Simulation summary

At the hybrid DFT (HSE06) level, free-standing 2H-MoSe2 monolayer with Ru at the Se site (remark: a charge is only barely stable) shows a lowest-energy charge state for a mid-gap Fermi level of 0.00 e, a most positive thermodynamically stable charge of 1 e and a most negative stable charge state of -1 e. At the rev-vdW-DF2 with HSE06 band edges level, B incorporated on the Te sublattice in rhombohedral Sb2Te3 (6c Wyckoff site, 3 Sb neighbors at an average of 3.00 Å, chemical potentials referenced to the elemental phases (Δμi = 0)) (remark: an unsure finite-size correction; not checked against measurements) shows a defect charge state q (EF at midgap) of -1 e. According to rev-vdW-DF2, Rh on Pt's site beside a vacancy of Se in free-standing monolayer 1T-PtSe2 has a lowest-energy charge state for a mid-gap Fermi level of 0.00 e.